We ran r2SCAN+rVV10 on W incorporated on the Mg sublattice in Mg3CdTe4 (P-43m, cubic) (an ordered alloy) and found that its distance from the W atom to its nearest neighbour, Te (charge +2) is 2.65 Å, its displacement of the W atom from the lattice site (charge +2) is 0.01 Å, its distance from the W atom to its nearest neighbour, Te (charge +1) is 2.71 Å, its displacement of the W atom from the lattice site (charge +1) is 0.08 Å, its distance from the W atom to its nearest neighbour, Te (charge -1) is 2.79 Å and its displacement of the W atom from the lattice site (charge -1) is 0.01 Å.